formula	symmetry	functional	ε′(633 nm)	imaginary part of the relative permittivity at 633 nm
tetragonal As2NbTi2	P4/mbm	r²SCAN	0.58	19
hexagonal BiPd2Sb	P-6m2	r²SCAN	-15	14